{"compound": "amorphous In-Ga-Zn-O (In:Ga:Zn = 1:2:1)", "system": "O atom (neighbours Ga at 1.84 Å (which has 3 O), Zn at 1.88 Å (4 O), In at 2.04 Å (6 O); 3.01 Å from the defect) at an O vacancy holding one H (charge 0; as H on metal; the missing O was bonded to 2 Ga and 1 Zn; nearest metals Zn at 1.7 Å, Ga at 1.9 Å, Ga at 1.9 Å, Ga at 3.1 Å and Zn at 3.3 Å)", "method": "HSE06 on r²SCAN geometries", "remark": "a learned potential made the glass; it may ionize in a larger cell; this form is never the stable one in HSE06", "net s spin on the atom (in its PAW sphere) [electrons]": 0.009, "net p spin on the atom (in its PAW sphere) [electrons]": 0.039}
{"compound": "amorphous In-Ga-Zn-O (In:Ga:Zn = 2:3:1)", "system": "Ga atom (neighbours O at 1.82, 1.84, 1.88 and 2.00 Å; nearest metal Ga at 3.01 Å; 4.82 Å from the defect) at an O vacancy (charge +1; the missing O was bonded to 1 In and 2 Ga; nearest metals Ga at 1.8 Å, In at 2.0 Å, Ga at 2.2 Å, Zn at 3.0 Å and In at 3.2 Å)", "method": "HSE06 on r²SCAN geometries", "remark": "a learned potential made the glass; this form is never the stable one in HSE06", "net s spin on the atom (in its PAW sphere) [electrons]": 0.003, "net p spin on the atom (in its PAW sphere) [electrons]": 0.003, "net d spin on the atom (in its PAW sphere) [electrons]": 0.001}